Computed values

Q: What does rev-vdW-DF2 give for the band of the Si-O stretch of OH bonded to Si (2 modes per cell) at the reacting site after the step O-HfCl3* + NH3 → O-HfCl2(NH2)* + HCl (earlier: HfCl4 binds at O-H and loses Cl as HCl) on OH-terminated α-cristobalite SiO₂(101) with 4.9 single Si-OH groups per nm² (lateral cell size 1.6 nm²) (remark: the product may have lower forms)?
A: The mean bond length ⟨r⟩ of the stretching bonds is 1.625 Å.